Calculated properties

crystal & symmetry & system & method & remark & result \\
\hline
SrO & - & (10-11) film, about 15 Å thick, with Se for the outermost O & HSE & - & theoretical min. direct gap 1.737 eV \\
trigonal In$_{2}$PSb & No. 164 & - & PET-OMat-S (machine-learned potential) & - & elastic modulus C$_{44}$ 23.38 GPa; Poisson's ratio (Voigt–Reuss–Hill average) 0.380; longitudinal sound velocity v$_{l}$ (polycrystalline) 3.274 km s⁻¹; polycrystalline transverse sound velocity 1.442 km s⁻¹; θ$_{D}$ from elastic constants 165.7 K \\
NiCu4 & I4/m & (110) surface, 4.0 Å film & HSE & doubtful & DOS near E$_{F}$ (about ±0.2 eV) 0.347 states/eV per atom \\
rhombohedral indium sulphide & No. 167 & substitutional Bi impurity at the S site, 1 in 18 & r²SCAN & - & substitution energy 2.91 eV \\
Rb3KAg2P2 & Pm & - & BEEF-vdW & - & theoretical largest spacing between adjacent energy levels near the Fermi level 1.325 eV; theoretical energy gap between occupied and unoccupied states 1.325 eV \\
monoclinic As$_{3}$Mn$_{4}$P & No. 6 & - & GGA-PBEsol & - & unit cell dimension a 5.337 Å; lattice parameter b 3.294 Å; unit cell dimension c 5.926 Å \\
orthorhombic Ge$_{3}$RuV$_{12}$ & No. 47 & - & HSE & - & DOS near E$_{F}$ (about ±0.4 eV) 0.663 states/eV per atom \\
stannite-type CZGSe & - & substitutional Hf impurity at the Cu site, 1 in 8 & DFT-LDA & doubtful: it includes the strain energy of another functional's geometry & substitution energy -0.46 eV \\